Calculated properties

F-terminated Si(100)-(2×1) (one F per dimer atom), etch step (*Si)SiF3 + H2O(g) → *SiH + SiF3(OH)(g) (H2O breaking the last Si-Si back bond; once the site has reacted with 2 F2), periodic slab with a lateral area of 1.18 nm²; HSE06-D3(BJ)//r²SCAN+rVV10 with a ωB97M-V cluster correction (remark: not checked against measurements; may include the relief of strain in an etched pit); reaction energy (from the separated reactants to the separated products) -1.28 eV; reaction energy (from the separated reactants to the adsorbed products, before desorption) -1.77 eV; desorption energy of the gaseous product 0.49 eV
amorphous InGaZnO4 generated with a cooling rate of 270 K/ps, In atom (bonded to 4 O; 3.52 Å from the defect) at an O vacancy (charge 0; the missing O was bonded to 2 In, 1 Ga and 1 Zn; nearest metals Zn at 1.8 Å, In at 1.9 Å, In at 2.7 Å, Ga at 3.3 Å and Ga at 3.5 Å); r2SCAN (remark: not checked against measurements; a learned potential made the glass; includes a lasting rearrangement of the glass; with the core hole its sign may differ); initial-state In 1s binding-energy shift (relative to its element's mean in the defect-free film) -0.03 eV; initial-state In 1s binding-energy shift (relative to the same atom without the defect) -0.08 eV
monoclinic (P21/c) Hf0.5Zr0.5O2 with Mg on 3.12% of the cation sites and compensating vacancies on 1.56% of the O sites, clamped to the polar phase's (111) plane at +1% biaxial strain, in its own lowest orientation, one quasi-random Zr16Hf15MgO63 cell; HSE06 on r²SCAN+rVV10 geometries (remark: not checked against measurements); calculated band gap (counting any defect levels) 5.3 eV
iridium (Ir) [Fm-3m], random distribution of interstitial oxygen, concentration of 2.9 per 100 host sites; LDA on PBEsol geometries; density of states at the Fermi level 0.90 states/(eV atom)
isolated neutral Br–Ir atom pair, lowest-lying state found, classical elastic scattering, repulsive part of the interaction, Br initially at rest, vs. Ir lab kinetic energy; scalar-relativistic r²SCAN (remark: not checked against measurements); nuclear stopping cross section (at 341 eV) 679 eV Å²; nuclear stopping cross section (at 1022 eV) 1350 eV Å²; nuclear stopping cross section (at 3406 eV) 2570 eV Å²; nuclear stopping cross section (at 10217 eV) 4260 eV Å²
ferroelectric LN [R3c], magnesium substituting for niobium (Mg_Nb); DD-RSH-CAM; distance from the Mg atom to its nearest neighbour, O (charge +2) 1.86 Å; displacement of the Mg atom from the lattice site (charge +2) 0.80 Å; distance from the Mg atom to its nearest neighbour, O (charge +1) 1.90 Å; displacement of the Mg atom from the lattice site (charge +1) 0.60 Å; distance from the Mg atom to its nearest neighbour, O (charge 0) 1.91 Å; displacement of the Mg atom from the lattice site (charge 0) 0.53 Å
tungsten digermanide (WGe2) [Pnma], r2SCAN-relaxed structure, b < a < c; HSE06; ballistic conductance per area (across the (001) plane) 0.0731 ×10¹⁵ S/m²; ballistic conductance per area (across the (100) plane) 0.0689 ×10¹⁵ S/m²; ballistic conductance per area (across the (010) plane) 0.0855 ×10¹⁵ S/m²; ballistic conductance per area (across the (110) plane) 0.0827 ×10¹⁵ S/m²; ballistic conductance per area (across the (101) plane) 0.0744 ×10¹⁵ S/m²; ballistic conductance per area (across the (011) plane) 0.0851 ×10¹⁵ S/m²
a-SiO2 slab carrying 1.4 free OH per nm² of surface, etch step (*O)2SiF2 + HF(g) → (*O)SiF3 + *OH (HF breaking the Si-O back bond; once the site has reacted with 1 HF), Si site, starting coordination 2 F (1.58, 1.58 Å) + 2 O (1.59, 1.60 Å), rupture of the 1.60 Å bond, lateral cell area 1.45 nm²; r²SCAN+rVV10 (remark: one patch of a glass that a learned potential made; one site of one small amorphous model; the surface is metastable, as it has a lower form; charges from the smooth valence density); Bader charge of the reacting O atom at the transition state -1.57 e; Bader charge of the reacting Si atom at the transition state 3.28 e; Bader charge of the reacting F atom at the transition state -0.79 e; Bader charge of the reacting H atom at the transition state 0.70 e
perovskite SrTiO3 with 1 Al for Ti and 1 interstitial H in 4 formula units, lowest arrangement found, stress-free, space group P1, pseudocubic axes a ≤ b ≤ c; LDA (remark: the same calculation in r2SCAN+rVV10 missed its lab check; the cell is polar, so this may be a frozen ferroelectric's response; omits the quantum motion that keeps real SrTiO3 non-polar); soft-mode frequency along a 118 cm-1; soft-mode frequency along b 78 cm-1; soft-mode frequency along c 126 cm-1; soft-mode share of the ionic permittivity along a 0.10; soft-mode share of the ionic permittivity along b 0.82; soft-mode share of the ionic permittivity along c 0.17
amorphous hydrogenated silicon carbonitride (a-SiCN:H) containing 39 at.% hydrogen (Si36N22C28H54 model), one Cl2 molecule, deepest energy well in a single cell, centered 2.85 Å from the closest atom of the undisturbed matrix, with a closest contact of 2.44 Å between Cl and H; r²SCAN+rVV10 (remark: not checked against measurements; the glass is a bond-switching model; for the intact gas, which may also react with the glass); solution energy (from the free gas, negative if bound) -0.48 eV; zero-point correction to the solution energy 0.02 eV
h-BN [P63/mmc], Mn on B's site; r²SCAN+rVV10 with HSE06 band edges (remark: a further charge may be stable; a charge may not be stable; this method missed its lab check); lowest stable charge -2 e
clean W(110) surface, reaction Hf(MeCp)2Me(OMe) → C14H19HfO* + H* (by C-H scission; Hf(MeCp)2Me(OMe) = methoxo(methyl)bis(methylcyclopentadienyl)hafnium) at a full inhibitor layer of ethanol (bound by EtOH → C2H5O* + ½ H2; 6.7 per nm²), lateral cell area: 1.48 nm²; r²SCAN+rVV10 (remark: not checked against measurements; an unconfirmed saddle; its electronic state is in doubt; the inhibitors move aside, over an unknown barrier); transition-state energy (relative to the separated reactants) 2.05 eV; activation barrier (from the adsorbed state) 2.76 eV; shift of the transition-state energy by the inhibitor (inhibited less uninhibited surface, each at its best site) 4.99 eV
WO3 [P21/c], Ru on W's site; DD-RSH-CAM (remark: less sure for a partly filled d or f shell; a lower state may be missing); transition level above valence band (-2/-3) 3.35 eV; transition level below conduction band (-2/-3) 0.54 eV
the gas-phase reaction Zn(NMe2)2 + H2S → Zn(NMe2)(SH) + HNMe2; CCSD(T)//PBE0-D3(BJ) (remark: not checked against measurements); reaction enthalpy at 298 K -73.0 kJ/mol
Si3Ge in the P-4m2 structure with 6.25% substitution of Ge by Bi (7.5×10²⁰ cm⁻³), ordered alloy, neutral dopants in a periodic supercell, undoped r2SCAN lattice parameters, without SOC; r2SCAN (remark: not checked against measurements); band velocity relative to the undoped band's (corrected for the array's band folding, at the Fermi surface) 1.01; spectral weight kept by the unfolded band (at the Fermi surface) 89 %; share of the band on Bi (at the Fermi surface) 6.2 %; share of the band on the replaced atom before doping (at the Fermi surface) 1.7 %
HI* + Br* → HBr* + I* over Mo(110) at an Br precoverage of 6.2 per nm², simulation cell of 1.12 nm² in the surface plane; RPBE//rev-vdW-DF2 (remark: not checked against measurements); reaction energy (each species adsorbed separately) -0.05 eV
β-Si3N4(0001) surface with 6.0 NH2/nm² and 6.0 NH/nm², reaction N-H* + Hf(NEt2)4 → N-Hf(NEt2)3* + HNEt2 (first ligand exchange), 1.50 nm² slab cell; ωB97M-V//r²SCAN+rVV10 (remark: not checked against measurements; includes a rearrangement after desorption); desorption energy of the gaseous product -0.47 eV
single N-for-O substitution in an amorphous oxide with cation composition In:Ga:Zn = 2:3:1, charge -1, as a nitride ion, with N bonded to Ga at 1.85 Å, Ga at 1.93 Å, Ga at 2.01 Å, In at 2.22 Å; r2SCAN (remark: a learned potential made the glass); highest harmonic wavenumber of the defect's atoms, with the host held 752 cm-1; Bader charge of that N -1.62 e
BRh6Sn4 [P6_3/mmc], DFT-r2SCAN optimised crystal structure; r²SCAN+SOC + Boltzmann transport with a constant mean free path (remark: the same calculation in r2SCAN missed its lab check; so anisotropic that a polycrystal's value can lie far from the mean); apparent carrier density from the size of the mean Hall coefficient at 295 K 0.922 ×10²² cm⁻³; Hall mobility at 295 K per nm of mean free path 1.91 cm²/(V s)
gaseous GeEt3Cl, name: chlorotriethylgermane; ωB97X-D3(BJ); Ge-C distance (center to ligand) 1.947 Å; Ge-Cl distance 2.184 Å; C-Ge-C angle 113 degrees; smallest C-Ge-Cl angle 105 degrees; largest C-Ge-Cl angle 106 degrees
nickel (111) substrate carrying an adsorbed layer of atomic chlorine, simulation cell of 0.85 nm² in the surface plane; optB88-vdW//rev-vdW-DF2 (remark: not checked against measurements); mean formation energy per adsorbate (9.4 per nm², against Cl2(g)) -1.83 eV; mean formation energy per adsorbate (10.6 per nm², against Cl2(g)) -1.67 eV; mean formation energy per adsorbate (13.0 per nm², against Cl2(g)) -1.11 eV
the gas-phase dissociative electron attachment e⁻ + RuHF → RuH + F⁻; PBE0-D3(BJ)//ωB97X-D3(BJ) (remark: not checked against measurements; a ground state's spin is unsure); thermochemical threshold energy at 0 K 1.08 eV
titanium mononitride (TiN) [Fm-3m], unsupported nanowire of diameter 0.79 nm with its axis along [111], made, 38-atom Ti19N19 repeat unit, axial transport at 300 K; PBEsol on rescaled r²SCAN geometries (remark: not checked against measurements; the k-mesh may miscount a channel); ballistic conductance (Fermi level shifted by -0.2 eV) 1.49 G₀; ballistic conductance (Fermi level shifted by -0.1 eV) 1.10 G₀; ballistic conductance (Fermi level shifted by +0.1 eV) 2.88 G₀; ballistic conductance (Fermi level shifted by +0.2 eV) 2.09 G₀
NH3 adsorbed on AlN(0001) with 3/4 ML F (three F per four top Al atoms), undissociated, 1.00 molecules/nm²; ωB97M-V//r²SCAN+rVV10 (remark: not checked against measurements; the slab has an unscreened polarization field; a bond of the surface opens); adsorption energy (negative if bound) -2.65 eV
pristine RuAl (110) facet, Cl atom (bonded to Al and 2 Ru of the surface; one of 2 alike) of reacted InCl3 (split into ClIn (on Ru) and 2 × Cl (on Al and Ru)), areal coverage of 1.00 per square nanometer; r²SCAN on r²SCAN+rVV10 geometries (remark: other products may be lower); Bader charge of Cl (ground state) -0.64 e; Bader charge of Cl (with the core hole, counting its charge) -0.11 e; adsorbate's gain of Bader electrons with the core hole (which overstates the charge transfer) 0.59
the second intermediate in the aqueous cleavage of the Ge-Ge bond of Ge(SiH3)2(OH)-GeH3 (a cluster model of SiGe) by OH⁻, 3 further explicit waters, etchant at 1 mol/L, associative path; at this point: with the bond broken and a new group on the center; ωB97M-V/SMD//B3LYP-D4; intrinsic atomic orbital charge on the central Ge 0.81 e; intrinsic atomic orbital charge on the leaving Ge -0.38 e
a-In–Ga–Zn–O with cation ratio In:Ga:Zn = 2:1:1, O atom (bonded to 1 In, 1 Ga and 1 Zn; 2.04 Å from the defect) at interstitial H (charge -1; as a hydroxyl; nearest metals In at 2.5 Å, In at 2.7 Å, Zn at 2.7 Å, In at 2.8 Å and Ga at 3.0 Å); r2SCAN (remark: such values missed their lab check; a learned potential made the glass; metals trap two of the electrons, and in HSE06 such forms are almost never as stable as charge +1; includes a lasting rearrangement of the glass); quadrupole coupling C_Q of ¹⁷O 4.09 MHz; field-gradient asymmetry η 0.50
GaN(10-10) passivated with one NH2 group on every outermost Ga and one H atom on every outermost N, band of the rock of NH2 bonded to Ga (mixed with the wag of NH2 bonded to Ga; 6 modes per cell), lateral cell size 1.0 nm²; PBEsol; harmonic wavenumber (intensity-weighted mean) 838 cm-1
Al substituting for Co at the coincidence interface of CoAl(110) with Si-terminated 3C-SiC(111), one antisite atom per 0.90 nm², matched at 8:11 surface cells, rotated by 12.4°, SiC strained by 3.1% and -3.3%; PBEsol (remark: not checked against measurements; an idealized interface, with no sites tried inside the SiC; the host has moments that may be an artifact; the interface was relaxed in a higher electronic state); segregation energy from a substitutional site in bulk CoAl (negative if bound) (most stable site) -1.16 eV
a-In–Ga–Zn–O with cation ratio In:Ga:Zn = 3:1:2, Zn atom (bonded to 4 O; 2.90 Å from the defect) at an O vacancy holding one H (charge +1; as H on metal; the missing O was bonded to 2 In, 1 Ga and 1 Zn; nearest metals In at 2.0 Å, In at 2.2 Å, Ga at 2.3 Å, Zn at 2.9 Å and Ga at 3.3 Å); LAK on r²SCAN geometries (remark: such values missed their lab check; a learned potential made the glass); quadrupole coupling C_Q of ⁶⁷Zn -31.1 MHz
1L-PtS2 on polar 1L α-In2Se3, 2×2 on √3×√3 cells, rotated by 30°, the polar layer strained to fit, as the polar layer's dipole switches from away from PtS2 to toward it; HSE06-D3(BJ) on r²SCAN+rVV10 geometries (remark: not checked against measurements); change in energy 0.95 meV/Å²; change in the electrostatic potential step (vacuum above minus below) 2.709 V
amorphous Al2O3 with 7.2 OH/nm², reaction O-[C10H23Si]* + MoCl5 → O-MoCl4* + [C10H23Si]Cl at a full inhibitor layer of (dimethylamino)dimethyl(octyl)silane (bound by SiMe2(nOct)(NMe2) + H* → SiC10H23* + C2H7N; 2.7 per nm²), less one molecule per cell,, lateral cell area: 1.11 nm²; HSE06-D3(BJ)//r²SCAN+rVV10 (remark: not checked against measurements; energies may be too low, as the slab itself rearranged; one patch of a glass that a learned potential made; the separated products may be too high; the slab has a lower form); reaction energy (from the separated reactants to the separated products) -0.67 eV